1. MoFeIr$_{2}$ (#123), ε_[001] = -1.2%, uniaxial: DFT (PBEsol) density of states within about 0.2 eV of the Fermi level 0.768 states/eV per atom, mean Fermi velocity 3.991 10⁵ m/s, energy relative to the unstrained cell 2.674 meV/atom, uniaxial stress, positive in tension -5.204 GPa
2. Ni$_{3}$Au$_{2}$Ga$_{2}$ (#166): DFT (PBEsol) density of states within about 0.2 eV of the Fermi level 0.558 states/eV per atom, shear modulus (Hill average) 40.12 GPa, Young's modulus (Hill average) 111.2 GPa, Poisson's ratio (Hill average) 0.386, longitudinal speed of sound in a polycrystal 4.194 km/s, transverse speed of sound in a polycrystal 1.806 km/s
3. TaCr5 (Cmmm): HSE06 hybrid DFT density of states within about 0.2 eV of the Fermi level 0.426 states/eV per atom
4. GeSe (#194), at a pressure of 2 GPa: DFT (PBEsol) density of states within about 0.2 eV of the Fermi level 0.178 states/eV per atom, mean Fermi velocity 7.408 10⁵ m/s